{"formula": "SiO2(101) (α-cristobalite, 4.9 single silanols/nm²)", "case": "band of the bend of OH bonded to Hf and Si (mixed with the Si-O stretch of OH bonded to Si; bend of OH bonded to Si; 2 modes per cell) at the reacting site before the step Hf-O-H* + SiH3(NiPr2) → Hf-O-SiH3* + HNiPr2 (earlier: HfCl4 binds at O-H and loses Cl as HCl, then H2O replaces the grafted group's Cl with OH, releasing HCl (three times)), cell covering 1.6 square nanometres", "xc": "DFT (PBEsol)", "remark": "such values missed their lab check in r2SCAN+rVV10", "intensity-weighted ⟨ν̃_harm⟩ [cm⁻¹]": 973}